compound  space group  method  result
NaMn2Sb3O6  C2/m  r2SCAN+U  volume per atom 14.2 Å³/atom
K2PuSnS4  P2/m  r2SCAN+rVV10  ΔHf -1.43 eV atom⁻¹